Calculated properties

formula  space group  case  method  remark  result  experimental value
BaNb2O6 (barium metaniobate)  Pbam, orthorhombic  Re-on-Nb substitution, 1 in every 8 substituted  r²SCAN  -  cell length a 6.106 Å; lattice constant b 10.46 Å; c 3.898 Å; doped-site bond distance d_avg, averaged over the 6 nearest neighbours 1.967 Å; relative change in mean atomic volume -0.459 %  -
MgNiP  P63/mmc, hexagonal  As-on-P substitution, 1 in every 8 substituted  r²SCAN  -  cell length a 3.753 Å; c 7.393 Å; doped-site bond distance d_avg, averaged over the 3 nearest neighbours 2.249 Å; relative change in mean atomic volume 1.214 %  -
Ag3Zn3In  P63/m, hexagonal  -  r²SCAN  -  cell length a 7.583 Å; c 4.677 Å  -
NiO  R-3m  Si substituting for Ni, 1 in 14  GGA-PBEsol  -  cell length a 2.921 Å; c 7.162 Å; doped-site bond distance d_avg, averaged over the 6 nearest neighbours 1.806 Å; relative change in mean atomic volume 0.945 %  -
Pt2Zn3Sn2  P63/mmc, hexagonal  Mg-on-Sn substitution, 1 in every 12 substituted  r²SCAN  -  cell length a 4.330 Å; c 15.58 Å; doped-site bond distance d_avg, averaged over the 7 nearest neighbours 2.809 Å; relative change in mean atomic volume -0.415 %  -
chalcopyrite CuBS2  -  Re-on-Cu substitution, doped with 10% rhenium  r²SCAN  -  cell length a 5.009 Å; c 9.021 Å; doped-site bond distance d_avg, averaged over the 4 nearest neighbours 2.281 Å; relative change in mean atomic volume 0.619 %  -
Nb4Mo5  P-3m1, trigonal  Ta-on-Nb substitution (next to 8 Mo and 6 Nb), 1 in every 16 substituted  r²SCAN  -  cell length a 4.530 Å; c 8.391 Å; doped-site bond distance d_avg, averaged over the 14 nearest neighbours 2.971 Å; relative change in mean atomic volume -0.018 %  -
CoPtNi2Al2  P4mm, tetragonal  Zn-on-Co substitution, 1 in every 4 substituted  r²SCAN  -  cell length a 2.866 Å; c 8.997 Å; relative change in mean atomic volume 1.085 %  -
ZrTa3Ir4Si4  Pm  Nb substituting for Ta (next to 6 Ir, 5 Si and 4 Ta), 1 in 6  r²SCAN  -  cell length a 6.439 Å; lattice constant b 3.827 Å; c 7.304 Å; doped-site bond distance d_avg, averaged over the 15 nearest neighbours 2.961 Å; relative change in mean atomic volume 0.125 %  -
Mn2GeI6  P-31m, trigonal  -  r2SCAN+rVV10  not the ground state  cell length a 7.208 Å; c 6.838 Å  -
SrLa2SnO6  P21/c, monoclinic  In-on-Sn substitution, 1 in every 4 substituted  r²SCAN  -  cell length a 9.115 Å; lattice constant b 5.699 Å; c 6.028 Å; doped-site bond distance d_avg, averaged over the 6 nearest neighbours 2.208 Å; relative change in mean atomic volume -0.096 %  -
LiMnPO5  P-1, triclinic  N-on-P substitution, 1 in every 4 substituted  HSE  -  cell length a 5.019 Å; lattice constant b 5.145 Å; c 6.743 Å; doped-site bond distance d_avg, averaged over the 4 nearest neighbours 1.375 Å; relative change in mean atomic volume -3.183 %  -
V2MoRu  P4/mmm, tetragonal  Ag-on-Ru substitution, 1 in every 8 substituted  r²SCAN  -  cell length a 4.281 Å; c 3.030 Å; doped-site bond distance d_avg, averaged over the 8 nearest neighbours 2.683 Å; relative change in mean atomic volume 0.823 %  -
ScTi2Ir9  P4/mmm, tetragonal  Ag-on-Ir substitution (site 1 of 4), doped with 5.56% silver  r²SCAN  -  cell length a 3.882 Å; c 11.65 Å; doped-site bond distance d_avg, averaged over the 12 nearest neighbours 2.800 Å; relative change in mean atomic volume 0.746 %  -
InAlB4N6  P3m1, trigonal  Ga-on-Al substitution, 1 in every 4 substituted  r²SCAN  -  cell length a 2.805 Å; c 14.23 Å; doped-site bond distance d_avg, averaged over the 4 nearest neighbours 1.855 Å; relative change in mean atomic volume 0.377 %  -
Co21B6Ge2  Fm-3m  Cu substituting for Co (next to 12 Co), 1 in 21  GGA-PBEsol  -  cell length a 10.31 Å; doped-site bond distance d_avg, averaged over the 12 nearest neighbours 2.463 Å; relative change in mean atomic volume 0.225 %  -
W3MoS3Te5  P1  Cl substituting for S (site 3 of 3), 1 in 6  r2SCAN+rVV10  -  cell length a 3.390 Å; lattice constant b 5.876 Å; c 14.20 Å; doped-site bond distance d_avg, averaged over the 3 nearest neighbours 2.558 Å; relative change in mean atomic volume 0.432 %  -
Sn2GeSi5  Cmm2, orthorhombic  -  r²SCAN  -  cell length a 8.088 Å; lattice constant b 8.110 Å; c 5.781 Å  -
Ta3Cr5N4  P4mm, tetragonal  Mo-on-Cr substitution (site 5 of 5), doped with 10% molybdenum  r²SCAN  doubtful  cell length a 3.007 Å; c 14.73 Å; mean dopant–nearest-neighbour distance 2.188 Å; relative change in mean atomic volume 1.308 %  -
V8W  I4/mmm, tetragonal  -  r²SCAN  -  cell length a 9.011 Å; c 3.003 Å; crystal density 8.053 g/cm3; mean distance to the closest neighbouring atom 2.564 Å; shortest interatomic distance 2.553 Å  -
CaZrTeO6  P312  S substituting for O, 1 in 18  HSE  -  cell length a 5.410 Å; c 5.118 Å; doped-site bond distance d_avg, averaged over the 2 nearest neighbours 2.448 Å; relative change in mean atomic volume 4.294 %  -
TbNi2Si2  I4/mmm  Cu substituting for Si, 1 in 10  GGA-PBEsol  -  cell length a 3.909 Å; c 9.485 Å; doped-site bond distance d_avg, averaged over the 5 nearest neighbours 2.377 Å; relative change in mean atomic volume 0.239 %  -
VWB2  Amm2, orthorhombic  -  r²SCAN  -  cell length a 3.029 Å; lattice constant b 3.109 Å; c 8.230 Å; crystal density 10.99 g/cm3; mean distance to the closest neighbouring atom 2.052 Å; mean nearest-neighbour (NN) distance of boron for a coordination number of 2 1.826 Å  -
HfZrGe2  Pmc21, orthorhombic  -  r²SCAN  -  cell length a 3.917 Å; lattice constant b 5.367 Å; c 7.032 Å; crystal density 9.323 g/cm3; mean distance to the closest neighbouring atom 2.691 Å; shortest interatomic distance 2.657 Å  -
orthorhombic Ba2SiO4  Pnma  Fe substituting for Si, 1 in 4  HSE  -  cell length a 7.527 Å; lattice constant b 5.844 Å; c 10.34 Å; doped-site bond distance d_avg, averaged over the 4 nearest neighbours 1.761 Å; relative change in mean atomic volume 1.372 %  -
NbWTe4  P-3m1  In substituting for W, 1 in 6  r2SCAN+rVV10  -  cell length a 3.663 Å; c 28.04 Å; doped-site bond distance d_avg, averaged over the 6 nearest neighbours 2.965 Å; relative change in mean atomic volume 2.418 %  -
Y2Pt4AgAl3  P-4m2, tetragonal  -  r²SCAN  -  cell length a 4.065 Å; c 11.22 Å  -
beta-YPS  -  Pd-on-Y substitution, 1 in every 6 substituted  HSE  -  cell length a 6.756 Å; lattice constant b 8.903 Å; c 4.711 Å; doped-site bond distance d_avg, averaged over the 6 nearest neighbours 2.127 Å; relative change in mean atomic volume -2.758 %  -
InGa3As3Bi  Cm  -  r²SCAN  -  cell length a 7.205 Å; lattice constant b 4.172 Å; c 14.21 Å; crystal density 5.976 g/cm3; mean distance to the closest neighbouring atom 2.538 Å; mean nearest-neighbour (NN) distance of bismuth for a coordination number of 4 2.792 Å  -
Ba3MoO6  R-3, rhombohedral  -  r²SCAN  -  cell length a 10.30 Å; c 12.00 Å; crystal density 5.452 g/cm3; mean distance to the closest neighbouring atom 2.149 Å; mean nearest-neighbour (NN) distance of molybdenum for a coordination number of 6 1.943 Å  -
NpAsTe  P4/nmm, tetragonal  -  GGA-PBEsol  -  cell length a 4.055 Å; c 8.694 Å  a = 4.23, c = 8.982 Å (ZrSiS type)
Hf3Ti2Se10  P-3m1, trigonal  -  r2SCAN+D3(BJ)  -  cell length a 3.677 Å; c 30.62 Å  -